DFT results

* ZnInAlS4 [I-4]: DFT (r2SCAN) energy of formation -1.01 eV per atom
* LaCaGe3 [Cmcm]: DFT (r2SCAN) nearest neighbours (Ge–Ge) 2.51 Å, nearest neighbours (Ca–Ge) 3.06 Å, nearest neighbours (La–Ge) 3.27 Å